DFT results

Within r²SCAN+rVV10, a surface Mo atom (bonded to 10 Mo, and to 2 C of the adsorbate; 0.1 Å above the adsorbate-free surface's top heavy atom; one of 2 alike) beside intact adsorbed hexafluoroacetylacetone (enol) on bare Mo(110) slab (surface coverage 0.89 nm⁻²) is found to have a minimum bond distance r_min(Mo–Mo) of 2.63 Å, a length of the longest molybdenum–molybdenum bond of 3.20 Å, a shortest Mo–C_ads bond distance of 2.16 Å and a maximum bond length r_max(Mo–C_ads) of 2.43 Å.